DFT results

When a Zn atom (bonded to 4 O; 3.19 Å from the defect) at interstitial H (charge -1; as a hydroxyl; nearest metals Zn at 2.2 Å, Zn at 2.3 Å, In at 2.5 Å, In at 2.6 Å and In at 2.7 Å) in amorphous InGaZnO4 (cooled at 270 K/ps) is calculated with LAK on r2SCAN geometries (remark: such values missed their lab check; a learned potential made the glass; metals trap two of the electrons, and in HSE06 such forms are almost never as stable as charge +1; includes a lasting rearrangement of the glass), the electric quadrupole interaction constant C_Q(⁶⁷Zn) is 36.3 MHz. We ran rev-vdW-DF2 on r2SCAN+rVV10 geometries on the reaction Si-O + H2O → Si-OH + H-O of one molecule with one Si-O bond in amorphous Al2SiO5 (at one 1.61 Å bond picked as typical, with the attacked Si bonded to 4 O, and the leaving O to 2 Si at an angle of 144° to the bond) (remark: not checked against measurements; a learned potential made the glass; other bonds change too; the search is unsure in glasses with a metal) and found that its energy of the unreacted molecule adjacent to the bond vs. the isolated molecule and guest-free glass is -1.28 eV. When gaseous VI3 (name: vanadium triiodide) is calculated with ωB97X-D3(BJ), the V Hirshfeld charge is 0.27 e, the q$_{Hirshfeld}$ per I atom is -0.10 e, the net Hirshfeld spin population at the V site is 2.00 and the Hirshfeld spin population per I atom is 0.01. We ran HSE06 on interstitial H near the interface of Si4O5N2 on Si(001) (2.4 Å into the Si from interface 1, bonded to 2 Si at charge +1, bonded to 1 Si at charge -1) (remark: one site in one model) and found that its spin-only total magnetic moment of the supercell, charge state 0 is 1 μ_B, its H–Si bond length, the shortest bond of the H atom, in charge state 0 is 1.578 Å, its intrinsic atomic orbital (IAO) partial charge of H in charge state 0 is -0.10 e and its Hirshfeld spin population of the most spin-polarized atom, Si, charge state 0 is 0.29 μ_B. We ran HSE06 on r2SCAN+rVV10 geometries on Ce-doped t-HfO$_2$ (P42/nmc, 6.25% Ce on cation sites) (clamped to the polar phase's (111) plane at 0% biaxial strain, in its own lowest orientation, one quasi-random Hf30Ce2O64 cell) (remark: not checked against measurements) and found that its calculated band gap (counting any defect levels) is 4.27 eV. When the transition state for diffusion of F into the stepped Mo(321) surface (1.8 F atoms/nm², between its most stable site up to 2.15 Å deep and that 2.15 to 4.3 Å deep) is calculated with rev-vdW-DF2, the z(F) − z(top atoms of clean surface) is -3.59 Å, the nearest-neighbor F–Mo distance is 2.02 Å and the F Bader charge is -0.83 e. We ran RPBE//r2SCAN+rVV10 on the hydroxylated β-Ga$_2$O$_3$(010) surface (initially 5.8 terminal OH nm⁻² and 5.8 bridging OH nm⁻²) at an adsorbed HCl coverage of 0.7 nm⁻² (1.37 nm² cell) and found that its change in the vacuum level from the unmodified surface, with potentials aligned deep in the slab is 0.27 eV. We ran r2SCAN on the bound C–vacancy pair, with the vacancy on the Ni site, in AlNi (space group Pm$\bar{3}$m, #221) (remark: not checked against measurements) and found that its base-10 logarithm of the number of vacancies per host atom needed to bind half of the carbon atoms at 100 °C is -6.8, its base-10 logarithm of the number of vacancies per host atom needed to bind half of the carbon atoms at 400 °C is -4.0 and its base-10 logarithm of the number of vacancies per host atom needed to bind half of the carbon atoms at 800 °C is -2.7. When the neutral complex [Hf(H$_2$PO$_2$)(OH)$_3$(H$_2$O)$_2$] in water (octahedral, singlet, ligand bound by 1 O; ligand, in any protonation state: hypophosphite) is calculated with B3LYP-D4/C-PCM with 12 explicit outer waters, the average distance between Hf and the ligand's coordinating O is 2.147 Å, the mean bond length ⟨Hf–OH⟩ is 2.026 Å, the mean Hf–O(aqua) distance is 2.286 Å, the number of H-bonds donated by the solute to the outer waters is 5 and the n$_{HB}$ accepted from outer-shell waters is 6. We ran rev-vdW-DF2 on the reaction cyclo[CCCHCHCHCH]* → CHCHCHCCCH* on Si-terminated hexagonal MoSi2(10-11) (remark: this method missed its lab check) and found that its energy barrier for the surface reaction from the adsorbed initial state is 1.86 eV. When Ge (Fd-3m) with Sb on 1.85% of the Ge sites (8.1×10²⁰ cm⁻³) (periodic array of neutral dopants, at the undoped r2SCAN lattice, conduction band edge taken at L) is calculated with r2SCAN (remark: not checked against measurements), the shift of the Fermi level relative to the conduction band edge due to spin-orbit coupling (rigid-band undoped host, same electron count) is 0.000 eV. When the mean line of the regular Si atoms inside the amorphous SiO2 on the channel's lower face in a stack of HfO2/SiO2 on Si0.5Ge0.5(001) strained to Si is calculated with PBEsol on HSE06 geometries (remark: one small model of the interface; the alloy is an ordered stand-in; the frozen core made Si's shifts 12% too large in test molecules), the 1σ site-to-site variation in initial-state ΔBE(Si 2p) is 0.54 eV.